Simulation summary

Within DD-r2SCANH, SrPbS2 in R-3m, #166 is found to have a theoretical smallest direct gap of 2.815 eV.
BaSiP2O8 in C2/m, #12 ([010] axis strained uniaxially by -2%) was studied in HSE06, where its theoretical smallest direct gap equals 7.373 eV.